Simulation summary

When ordered Si0.125Ge0.875 in #38 is calculated with HSE06, the computed energy band gap is 0.53 eV.
We ran HSE06@PBE on LuNbO4 in Cmmm and found that its computed energy band gap is 4.29 eV.